Computed values

an extra Mo atom in hydrogenated amorphous silicon carbonitride (SiCN:H) with 21% H, charge +4, mean over cells' lowest sites | r²SCAN (remark: this method missed its lab check; the glass is a bond-switching model; the guest binds to a flaw of the glass in some cells) | distance from Mo to its nearest atom 1.82 Å
cubic Ta (Im-3m), substitutional Mo on the Ta site at the 1/2⟨111⟩ 71° mixed dislocation, slip vector 1/2⟨111⟩ on (110), line sense along ⟨111⟩, one defect per 8.5 Å of dislocation length | GGA-PBEsol | distance from Mo to its nearest atom (at the core) 2.66 Å | Löwdin charge of Mo (at the core) 0.09 e | distance of its best site from the core's centre 3.0 Å | excess Voronoi volume of its best site in the clean core -4.0 %